DFT results

## ordered Ga0.4Al0.6As (space group I-4m2, #119)
r²SCAN results
total (electronic + ionic) dielectric constant: 11.4

## Na2HgSnSe4 (space group I-4)
r²SCAN results
total (electronic + ionic) dielectric constant: 11.0

## CsKNa2Te2 (space group P-3m1, #164)
r²SCAN results
total (electronic + ionic) dielectric constant: 8.3

## Na2LaBiTeS3 (space group Pm, #6)
PBEsol results
total (electronic + ionic) dielectric constant: 24.7

## Rb2PdF2Br2 (space group Pmm2, #25)
r2SCAN+D3(BJ) results
total (electronic + ionic) dielectric constant: 5.2

## SrSiAs2 (space group I-42d, #122)
PBEsol results
remark: doubtful
total (electronic + ionic) dielectric constant: 19.1

## chalcopyrite CuBS2, +1% strain along [110], no Poisson relaxation
r²SCAN results
total (electronic + ionic) dielectric constant: 9.1

## double perovskite LiLa2NbO6, under biaxial strain of +0.5% in the (001) plane
r²SCAN results
total (electronic + ionic) dielectric constant: 34.8

## Rb2WO2F4 (space group C2/m, #12)
r²SCAN results
total (electronic + ionic) dielectric constant: 9.6

## Cd2Zr3O8 (space group C2/m, #12)
PBEsol results
total (electronic + ionic) dielectric constant: 19.1

## CZSiS (Cu2ZnSiS4) (space group Pmn21, #31), ε_[001] = +0.75%, uniaxial
r²SCAN results
total (electronic + ionic) dielectric constant: 8.8

## ordered Ga0.75In0.25N (space group R3m, #160)
r2SCAN+D3(BJ)-ATM results
remark: doubtful
total (electronic + ionic) dielectric constant: 11.0

## KCO2H (space group Cmcm, #63)
PBEsol results
total (electronic + ionic) dielectric constant: 5.7

## SrCa5P3At3 (space group Cm, #8), at 1.5 gigapascals
PBEsol results
total (electronic + ionic) dielectric constant: 12.2

## Sr2CaPbTe4 (space group P2/m, #10), +1.5% strain along [001], no Poisson relaxation
r²SCAN results
total (electronic + ionic) dielectric constant: 18.3

## Cs2SrH4 (space group I4/mmm)
PBEsol results
total (electronic + ionic) dielectric constant: 12.7

## BaCaPt2O6 (space group Amm2, #38)
PBEsol results
remark: doubtful
total (electronic + ionic) dielectric constant: 15.1

## ordered BaTe0.75Se0.25 (space group Pm-3m, #221), constrained to the Ba4PoTe3 lattice
PBEsol results
total (electronic + ionic) dielectric constant: 20.0

## FrRbK2OBr2 (space group I4mm)
LDA results
remark: doubtful
total (electronic + ionic) dielectric constant: 7.6

## MgCd2ZnTe4 (space group R3m)
r²SCAN results
total (electronic + ionic) dielectric constant: 9.9

## Li2Ga2Se3Te (space group C2, #5), under biaxial strain of +1% in the (010) plane
PBEsol results
total (electronic + ionic) dielectric constant: 9.3

## NaRb2TlF6 (space group R-3, #148), under biaxial strain of -0.75% in the (0001) plane
r²SCAN results
total (electronic + ionic) dielectric constant: 8.7

## Li2In2SeS3 (space group C2, #5)
PBEsol results
total (electronic + ionic) dielectric constant: 8.4

## ZnGa4P4S (space group R3m, #160), (11-20)-plane biaxial strain: +1.5%, cell clamped out of plane
r²SCAN results
total (electronic + ionic) dielectric constant: 11.3